First-principles data

## pristine Cu(100), ordered monolayer of the thiol C8H18S (R-SH → RS* + ½ H2, R = octyl), coverage 3.94 molecules nm⁻², 1 per surface cell
r²SCAN+rVV10 on rev-vdW-DF2 geometries results
remark: not checked against measurements; without the metal adatoms that real thiolates bind
reaction energy per molecule (from the uncoated surface and the gas, negative if favourable): -2.35 eV

## pristine Mo(110), ordered monolayer of the phosphonic acid C6H7O3P (R-PO(OH)2 → RPO3H* + ½ H2, R = phenyl), coverage 3.58 molecules nm⁻², 1 per surface cell
r²SCAN+rVV10 on rev-vdW-DF2 geometries results
remark: not checked against measurements
reaction energy per molecule (from the uncoated surface and the gas, negative if favourable): -3.21 eV
work function of the uncoated surface: 4.76 eV

## bare Cu2O(111), ordered monolayer of the carboxylic acid C12H24O2 (R-COOH → RCOO* + H*, R = undecyl, H* on a surface anion), 4.84 molecules per nm², 3 per cell
optB88-vdW on rev-vdW-DF2 geometries results
remark: not checked against measurements; a non-stoichiometric surface may be more stable; not every molecule is bonded to the surface; protons moved, so the layer isn't quite the equation's product; includes a rearrangement of the surface
reaction energy per molecule (from the uncoated surface and the gas, negative if favourable): -2.60 eV

## pristine W(110), ordered monolayer of the thiol C11H24OS (R-SH → RS* + ½ H2, R = 11-hydroxyundecyl), coverage 4.72 molecules nm⁻², 1 per surface cell
r²SCAN+rVV10 on rev-vdW-DF2 geometries results
remark: not checked against measurements
reaction energy per molecule (from the uncoated surface and the gas, negative if favourable): -3.51 eV
work function of the uncoated surface: 5.02 eV